At the r2SCAN+rVV10 shifted to the HSE06 gap level, UOI in C2/m, monoclinic shows a calculated absorption edge offset above E_g of 0.00 eV, a direct absorption onset at α = 10 μm⁻¹ of 2.34 eV, an optical absorption coefficient for vertical transitions at a wavelength of 589 nm of 6.6 per μm and an ideal solar cell efficiency for a 0.5 μm thick absorber with direct absorption only of 22.1 %.
At the r2SCAN+U shifted to the HSE06 gap level, Mo(PO4)F in C2/m shows a calculated absorption edge offset above E_g of 0.21 eV, a direct absorption onset at α = 10 μm⁻¹ of 3.64 eV, an optical absorption coefficient for vertical transitions at a wavelength of 589 nm of 0.00 per μm and an ideal solar cell efficiency for a 0.5 μm thick absorber with direct absorption only of 12.5 %.